Calculated properties

ZnIn4Bi2 [I4/mmm] / DFT (r2SCAN) / density 7.98 g/cm³ / energy above competing phases 67 meV/atom / cohesive energy 2.22 eV/atom / states at Fermi level 0.36 per eV per atom
InGeSe [R-3m] / r2SCAN+rVV10 / density 5.41 g/cm³ / energy above competing phases 6 meV/atom / cohesive energy 3.57 eV/atom
PbTe2 [Pa-3] / DFT (r2SCAN) / density 6.61 g/cm³ / cohesive energy 2.74 eV/atom
NbSi [Cmcm] / DFT (r2SCAN) / density 6.55 g/cm³ / cohesive energy 6.16 eV/atom / states at Fermi level 0.512 per eV per atom
YHg2 [P6/mmm] / DFT (r2SCAN) / density 11.38 g/cm³ / energy above competing phases 8 meV/atom / cohesive energy 2.18 eV/atom / states at Fermi level 0.52 per eV per atom
TiCl2 (titanium dichloride) [P6_3/mmc] / optB86b-vdW / density 3.46 g/cm³ / energy above competing phases -51 meV/atom; vs measured: TiCl2 (P-3m1): density = 3.13 g/cm³ (298 K)
Mo10Re3Al [P4/mmm] / DFT (r2SCAN) / density 11.96 g/cm³ / energy above competing phases 37 meV/atom / cohesive energy 5.94 eV/atom / states at Fermi level 0.59 per eV per atom
Li2TiPdAg10B4 [P3m1] / DFT (r2SCAN) / density 8.33 g/cm³ / cohesive energy 3.87 eV/atom / states at Fermi level 0.216 per eV per atom
TiW2 [I4/mmm] / DFT (r2SCAN) / density 14.44 g/cm³ / energy above competing phases 43 meV/atom / cohesive energy 6.90 eV/atom / states at Fermi level 0.97 per eV per atom
Mn4AsTe2 [I4/mmm] / DFT (r2SCAN) / density 5.28 g/cm³ / energy above competing phases 56 meV/atom / cohesive energy 3.35 eV/atom / states at Fermi level 0.36 per eV per atom
PtSnS3 [R-3] / r2SCAN+rVV10 / density 6.13 g/cm³ / energy above competing phases 213 meV/atom / cohesive energy 4.09 eV/atom
beta-platinum dioxide [Pnnm] / r2SCAN+U / density 11.73 g/cm³; vs measured: PtO2 (P-3m1): density = 10.2 g/cm³